With r2SCAN+SOC, we obtain for the neutral point defect C_i in Nb2CSe2 in P-3m1, no. 164 (35-atom supercell) an electronic density of states near the Fermi level (within about 0.4 eV) of 0.264 states/eV per atom. With HSE06, we obtain for a (100)-oriented surface of AlInCu2S2Se2 in C2, no. 5 (11.0 Å thick film) a mean distance to the closest neighbouring atom of 2.339 angstrom, a slab thickness d between the centres of the outermost atoms of 11.19 angstrom and a minimum interatomic distance of 2.209 angstrom. Calculations on the neutral point defect V_Ga in Al5Ga2Ag in C2/m, no. 12 (32-atom supercell) with r2SCAN yield an electronic density of states near the Fermi level (within about 0.4 eV) of 0.344 states/eV per atom. Calculations on the point defect Mo_W in NbW2TiSe8 in P-6m2, no. 187 (on 1 of 8 sublattice sites) with r2SCAN+rVV10 yield a substitutional energy of -0.46 eV. Calculations on the point defect Cd_Mg (site 3 of 3) in Sn3Mg4Ba2Ge in C222, no. 21 (on 1 of 12 sublattice sites) with r2SCAN yield a length of lattice vector a of 6.844 angstrom, a b-axis lattice constant of 6.881 angstrom, a unit-cell parameter c of 12.05 angstrom, an average distance from the dopant site to its 5 nearest neighbors of 2.873 angstrom and a relative change in volume per atom of 0.167 %. With HISS, we obtain for a (100)-oriented surface of Tl2CaBr4 in C2/m, no. 12 (12.2 Å thick film) a calculated lowest direct band-gap energy E_dir of 4.761 eV. With r2SCAN+SOC, we obtain for the point defect Zn_Al (site 2 of 2) in Al3Ru8Ti5 in P2/m, no. 10 (on 1 of 6 sublattice sites) an electronic density of states near the Fermi level (within about 0.4 eV) of 0.439 states/eV per atom. With SG4, we obtain for the neutral point defect V_Si (next to 3 Co, 4 Hf, 1 Si and 1 Zr) in Co2ZrHf2Si3 in Cmcm, no. 63 (48-atom supercell) an electronic density of states near the Fermi level (within about 0.4 eV) of 0.755 states/eV per atom. With r2SCAN, we obtain for the point defect Ni_Zn (site 2 of 2) in 4H-ZnS (on 1 of 16 sublattice sites) a M_tot per cell of 2 μ_B and a max. atomic spin moment ms of 1.379 μ_B. With MS-PBEl, we obtain for the point defect Au_Mn in tetragonal perovskite MnKF3 in I4/mcm, no. 140 (on 1 of 8 sublattice sites) a M_tot per cell of 4 μ_B and a max. atomic spin moment ms of 4.582 μ_B. With BLYP, we obtain for the (100) surface of LaIrAl3 in I4mm (10.7 Å film) an electronic density of states near the Fermi level (within about 0.2 eV) of 0.749 states/eV per atom. Calculations on VMnSb2O8 in Cmmm, no. 65 with r2SCAN yield a magnetic moment of 0.50 Bohr magnetons per atom.